{"formula": "CsF6TlZr", "sg": "P312", "xc": "r2SCAN", "average volume per atom [Å^3/atom]": 23.8}
{"formula": "Ca3La2O14Sb3", "sg": "C2/m", "xc": "r2SCAN", "mean atoms-in-molecules (AIM) charge on Ca [e]": 1.62, "mean atoms-in-molecules (AIM) charge on La [e]": 2.18, "mean atoms-in-molecules (AIM) charge on Sb [e]": 3.08, "mean atoms-in-molecules (AIM) charge on O [e]": -1.32}